First-principles data

MoZnO4 (space group C2/m) / DD-RSH-CAM / calculated widest band gap in the vicinity of the Fermi level: 6.873 eV / calculated energy gap between occupied and unoccupied states: 6.873 eV [experiment: MoZnO4 (wolframite, P2/c): band gap = 3.22 eV]
VNi2PO7 (space group Cm), substitutional Cr impurity at the Ni site, 1-in-6 replacement / r2SCAN+rVV10 / total spin moment per cell: 14 μB / max. atomic spin moment ms: 2.521 μB